Computed values

the second transition state in the aqueous cleavage of the Ge-O bond of Ge(GeH3)3-OGeH3 (a cluster model of germanium's native oxide) by HF2⁻, 3 further explicit waters, etchant at 1 mol/L, associative path; at this point: Ge-F forms, Ge-O breaks and H transfer by ωB97M-V/SMD//B3LYP-D4 → IAO charge on the central Ge atom 0.45 e, leaving-oxygen IAO charge -0.87 e, Wiberg bond index of the forming Ge–F bond 0.04